Compound	Symmetry	Theory	Result
Sn4Pt3IrSr2	P-4m2	DFT (r2SCAN)	average QTAIM charge of Sr 1.44 e; average QTAIM charge of Ir -1.01 e; average QTAIM charge of Pt -1.32 e; average QTAIM charge of Sn 0.52 e
AgPt2Y5	I4/mcm	DFT (r2SCAN)	number of electrons outside the atoms per formula unit 0.10
Gd3Cu2CmO8	P4mm	DFT (r2SCAN)	atomic volume 12.9 Å^3/atom
La6Sb3P2Se	C2/m	r²SCAN+rVV10	C11 150 GPa; C12 24.4 GPa; C13 26.1 GPa; C22 115 GPa; C23 60.9 GPa; C33 112 GPa